{"formula": "CdCaAsCl", "sg": "R3̄m, no. 166", "xc": "rVV10", "lowest optical-branch frequency at the BZ center (negative for an imaginary mode) [cm^-1]": 49.06}
{"formula": "ordered NbAs₀.₂₅P₀.₇₅", "sg": "C2, no. 5", "case": "-1.5% (001) biaxial strain", "xc": "HSE06", "V/N [A^3/atom]": 15.7}
{"formula": "AlSbO₄", "sg": "Cmmm, no. 65", "xc": "LDA", "V/N [A^3/atom]": 10.1}
{"formula": "SrMg₂AsBi", "sg": "P3m1, no. 156", "xc": "r2SCAN", "E_form [eV per atom]": -0.93}